| formula | symmetry | method | N(E$_{F}$) [per eV per atom] |
|---|---|---|---|
| Mn$_{4}$ZnGeN$_{2}$ | P$\bar{6}$m2, hexagonal | r²SCAN | 0.41 |
| modderite (cobalt arsenide) | - | r²SCAN | 0.35 |